Calculations on Co_Ru (next to 3 Ge, 6 Ru and 4 Si) in Ru2GeSi (P2_1, No. 4) (1 in 16) with PBE yield an energy of substitution of 0.35 eV.